B3 beryllium selenide, temperature: 600 by Boltzmann equation in r2SCAN+rVV10 -> Tr(κL)/3 at 600 K from DFT (r2SCAN) and the Boltzmann transport equation 53.83 W/m-K, minimum over directions of the lattice thermal conductivity κl at 600 K from r2SCAN Boltzmann transport 53.83 W/m-K, κL anisotropy (max/min) at 600 K from the r²SCAN phonon BTE 1.00, mean relative spectral width of the phonon modes at 600 K from Boltzmann transport theory at the r²SCAN level 0.64 %, relative coherence contribution to the lattice thermal conductivity at 600 K (BTE, r2SCAN) 0.39 %
SrNb8O14 (space group Pbam), temperature: 600 by Boltzmann equation in r2SCAN -> Tr(κL)/3 at 600 K from DFT (r2SCAN) and the Boltzmann transport equation 2.08 W/m-K, minimum over directions of the lattice thermal conductivity κl at 600 K from r2SCAN Boltzmann transport 1.73 W/m-K, κL anisotropy (max/min) at 600 K from the r²SCAN phonon BTE 1.59, mean relative spectral width of the phonon modes at 600 K from Boltzmann transport theory at the r²SCAN level 3.90 %, relative coherence contribution to the lattice thermal conductivity at 600 K (BTE, r2SCAN) 35.28 %